compound, symmetry, method, remark, energy of mixing from CdCN2 and CaCN2 in the R-3m structure [meV/atom]
C3 Ca2 Cd1 N6, "C2/m, #12", HSE06, doubtful: it includes the strain energy of another functional's geometry, 1.013